| Compound | Symmetry | System | Theory | Conduction-band effective mass [m₀] |
|---|---|---|---|---|
| PtSn₃S₅Se₃ | Pm | - | PBE+D3(BJ) | 0.57 |
| NaHZnSiO₄ | P2₁2₁2₁ | +1.5% (100) biaxial strain | PBE+D3(BJ) | 0.44 |